LiGaSeS (I2₁2₁2₁) / rSCAN / directionally averaged hole effective mass (harmonic mean) 0.577 m_e / mixing enthalpy with respect to I-42d LiGaS₂ and I-42d LiGaSe₂ 5.390 meV per atom
Fr2RbK3H6 (Cm) / HSE06 / computed band gap 3.31 eV
strontium barium silicide (SrBaSi) (P4₂/mmc) / PET-OMat-S (machine-learned potential) (remark: without LO-TO splitting) / top zone-centre optical mode 205 cm⁻¹
alpha-Mg₂C₃, -3.6% biaxial strain in the (001) plane, other dimensions held / DSH / computed band gap 3.24 eV
W-Mn-Cr compound W₂MnCr₃ (Amm2) / PBEsol / formation enthalpy 0.09 eV atom⁻¹
Zn6Se2Te3S (C2) / rev-vdW-DF2 / electronic DOS in a window of about ±0.4 eV centered on the Fermi energy 0.310 states/eV per atom
CsK2Cu3As2 (R-3m) / EV93 (remark: doubtful) / relative permittivity εr (electronic contribution, averaged over directions) 7.158 / direction-averaged n(0) 2.675
RbSbTe2 (R3m) / OFR2 / electron effective mass m* 0.16 m_e
InCu2Ga3O6 (C2/m) / HSE12s (remark: doubtful: the cell and its end members may not have kept one structure) / mixing enthalpy with respect to R-3m CuGaO₂ and R-3m InGaO₂ 129.2 meV per atom
Cu2YGaSe4 (I-42m), on the lattice of Cu2InGaSe4 / r2SCAN (remark: without LO-TO splitting) / top zone-centre optical mode 262 cm⁻¹
elpasolite Cs₂KScCl₆ (Fm-3m) / HSE06 / a 11.01 angstrom / calculated density 2.800 g/cm^3 / average distance from each atom to its closest neighbor 2.825 angstrom; vs experiment: a = 10.88 Å (elpasolite (cubic K2NaAlF6 type), powder X-ray diffraction)
N (P42/mnm), at 1 GPa / CHGNet 0.3.0+D3(BJ) (machine-learned potential) (remark: doubtful: it relaxed to a cell whose proportions differ from the given one's by over 8%) / lowest zone-center optical phonon frequency (negative if imaginary) 77.21 cm⁻¹
chromium germanide (CrGe) (P2₁3), +1.5% biaxial strain in the (001) plane / HSE06 (remark: doubtful) / strain energy 1.063 meV per atom / half-trace of the in-plane stress tensor (compression negative) 1.112 GPa
K₂NaLiZn₂Te₄ (C222) / WC / formation enthalpy -0.78 eV atom⁻¹
GeSn₂Te₃ (C2/m) / PBEsol / computed band gap 0.00 eV
MgB₂SeS₃ (Cm), +2.25% biaxial strain in the (100) plane, other dimensions held / PET-OMat-S+D3(BJ) (machine-learned potential) / strain energy 6.648 meV per atom / half-trace of the in-plane stress tensor (compression negative) 2.593 GPa
Li2S (Pnma), -0.5% biaxial strain in the (100) plane / r2SCAN / total (electronic + ionic) dielectric constant 13.8
Ca-Pd-Zn-Ga compound CaPdZnGa (R3m) / r2SCAN / mean atomic volume 20.7 Å^3/atom
hafnium titanium nitride (HfTiN₂) (Pmmn) / PBEsol / lowest zone-center optical phonon frequency (negative if imaginary) 127.9 cm⁻¹
Heusler TiCo₂Al / LDA / net magnetization 0.18 μB/atom; vs experiment: saturation moment per atom = 0.175 μB (L2_1)
Y-Pb compound YPb₂ (P2₁/m) / HSE06 (remark: doubtful) / electronic DOS in a window of about ±0.4 eV centered on the Fermi energy 0.469 states/eV per atom
zirconium titanium copper nitride (ZrTi₂CuN) (P4/mmm) / PET-OMAD-S (machine-learned potential) / mean atomic volume 14.3 Å^3/atom
yttrium gallium nitride (Y₂GaN₃) (Immm) / PBEsol / relative permittivity εr (electronic contribution, averaged over directions) 9.919 / direction-averaged n(0) 3.149
CdHg₅S₂Se₄ (P1), -1% biaxial strain in the (001) plane / PBEsol / lowest zone-center optical phonon frequency (negative if imaginary) 20.61 cm⁻¹